Computed values

Ca on Hf's site next to interstitial Cu in monoclinic HfO2 (space group P21/c) (charge 0, spin 1/2, about C1 symmetry, nucleus: Hf with 7 O at 2.05 to 2.22 Å and 1 Cu at 2.58 Å, 2.58 Å from the atom with the most spin) was studied in HSE06 (remark: hardly checked against measurements for such a metal; the isotropic part lacks core polarization), where its principal component of A(¹⁷⁷Hf) with the smallest absolute value equals -4.68 MHz, its ¹⁷⁷Hf A-tensor eigenvalue of intermediate magnitude equals -5.02 MHz and its largest-magnitude principal value of the ¹⁷⁷Hf hyperfine tensor equals -5.71 MHz.